Calculated properties

3C-SiC (F-43m), niobium atom occupying a carbon lattice site (Nb(C)), defect charge +3, off-center Nb resembling an interstitial next to a vacancy, scattering by free carriers excluded, 1e20 defects per cm³ / HSE06 (partly with r²SCAN force constants) + T-matrix and Boltzmann transport (remark: the same calculation in r2SCAN missed its lab check on dopants that give free carriers; may not be converged in the phonon mesh) / lattice thermal conductivity κL at room temperature in the mass-only approximation for defect scattering: 219 W/m·K
AlN, molybdenum atom occupying an aluminum lattice site (Mo(Al)), charge state +3, free-carrier scattering neglected, directionally averaged / PBEsol (partly with r²SCAN force constants) + T-matrix and Boltzmann transport (remark: the same calculation in r2SCAN missed its lab check on dopants that give free carriers; the defect's scattering is probably a little low; from a small supercell, whose images affect the defect strongly) / kL (300 K, defect conc. 1e17 cm⁻³): 311 W/m·K / 300 K lattice thermal conductivity at a defect density of 1E18 cm-3: 302 W/m·K / kL (300 K, defect conc. 1e19 cm⁻³): 240 W/m·K / lattice thermal conductivity (LTC) with 1 × 10^20 defects/cm^3 at room temperature: 108 W/m·K / lattice thermal conductivity at room temperature for a defect concentration of 1 × 10²¹ cm⁻³: 34.2 W/m·K